First-principles data

LaSc<sub>5</sub>Al<sub>4</sub> [P4/mmm] by HSE06 (remark: doubtful: it includes the strain energy of another functional's geometry) -> E<sub>f</sub> -0.39 eV atom⁻¹
Ge<sub>2</sub>NiF<sub>6</sub> [P-3] by LDA -> volume 12.2 Å3/atom
TiOsIn2 [F-43m] by HSE06 (remark: doubtful: it includes the strain energy of another functional's geometry) -> E<sub>f</sub> 0.06 eV atom⁻¹
3R-tantalum disulfide [R3m] by HSE06+D3(BJ) -> near-Fermi-level density of states (DOS, window half-width ≈ 0.2 eV) 0.586 states/eV per atom, Fermi-surface average of v<sub>F</sub> 3.486 10⁵ m/s